Compound, Symmetry, System, Method, Result
ZrSi5N8, R-3m, -, DFT-r2SCAN, mh* (harmonic average over directions) 0.653 m0
Sr3BiCoO6, "R-3c, #167", -, DFT-r2SCAN, largest on-site spin moment 0.000 μ_B
CsCNS, Pnma, +1% biaxial strain in the (001) plane, DFT-PBEsol, first-shell Cs bond distance (max.) 3.378 angstrom; perpendicular strain ε⊥ along the (001) normal -0.633 %
Ba3SrSi8, "Cmmm, #65", +1.6% (001) biaxial strain, DFT-PBE, DOS near EF (about ±0.4 eV) 0.466 states/eV per atom